Computed values

formula, space group, method, remark, Pugh ratio (K/G), longitudinal sound velocity vL [km/s], vt [km/s], mean acoustic wave velocity [km/s], θ_Debye [K], glass limit of κ_lat [W/mK]
Co3Ir7, C2/m, r2SCAN, "metallic, and in good metals electrons carry most of the heat", 1.76, 5.31, 3.02, 3.36, 421, 1.1
Ca2Mg3Au2, C2/m, r2SCAN, "metallic, and in good metals electrons carry most of the heat", 2.03, 3.86, 2.11, 2.35, 243, 0.54
tetragonal VNi7As2, No. 139, r2SCAN, "metallic, and in good metals electrons carry most of the heat", 2.73, 5.77, 2.86, 3.21, 414, 1.2
Hf6MnZn5, Immm, r2SCAN, "metallic, and in good metals electrons carry most of the heat", 2.16, 4.30, 2.30, 2.57, 296, 0.74
monoclinic Nb2FeSi2, No. 12, r2SCAN, "metallic, and in good metals electrons carry most of the heat", 1.63, 7.08, 4.11, 4.56, 560, 1.4
orthorhombic ScTi5Ru6, No. 71, r2SCAN, "metallic, and in good metals electrons carry most of the heat", 1.99, 6.54, 3.59, 4.00, 486, 1.3
Ca2MgNi3As4, P-4m2, r2SCAN, "metallic, and in good metals electrons carry most of the heat", 2.24, 5.13, 2.71, 3.03, 348, 0.87
triclinic Sn2GeF6, No. 2, r2SCAN, -, 1.72, 2.45, 1.40, 1.55, 177, 0.43